First-principles data

According to GLLB-SC, Pb5H10N2Te2 in C2/c, no. 15 (at 6 GPa) has a calculated Eg of 1.76 eV.

According to WC, Pt4Ti3 in I4/mmm, no. 139 has a calculated Eg of 0.00 eV.

At the PBEsol level, NiLaAs2 in P4/nmm, no. 129 (+2% biaxial strain in the (001) plane, other dimensions held) shows a calculated Eg of 0.00 eV.

At the HSE06 level, PdMoNb6 in Cmmm, no. 65 shows a calculated Eg of 0.00 eV.

At the HSE06 level, Ga3In3NP4As in P1, no. 1 (+0.75% biaxial strain in the (010) plane) shows a calculated Eg of 0.96 eV.

At the HSE06+D3 level, C18H8S4 in P21/c, no. 14 shows a calculated Eg of 2.65 eV.

At the OFR2 level, AlK2F6 in P-3m1, no. 164 (at 10 GPa) shows a calculated Eg of 0.00 eV.

According to r²SCAN+rVV10, C4H6Te4 in P21/c (remark: doubtful: the cells may differ in a second way, such as a distortion that only some of them made, so their differences needn't come from the stated change) has a calculated Eg of 0.00 eV.

According to HISS, monoclinic tungsten(VI) oxide in P21/c, no. 14 has a calculated Eg of 3.54 eV. Measurements on WO3 (P21/c) find a band gap of 2.7 eV (indirect).

According to HSE06, CdSn5Te6 in C2/m, no. 12 (+3% uniaxial strain along [010], other dimensions held) has a calculated Eg of 0.00 eV.

According to GLLB-SC, GeClBr in C2/m, no. 12 (at 4 GPa) has a calculated Eg of 3.52 eV.

According to PBEsol, In2Ni5 in Cccm, no. 66 (+1.5% biaxial strain in the (001) plane) has a calculated Eg of 0.00 eV.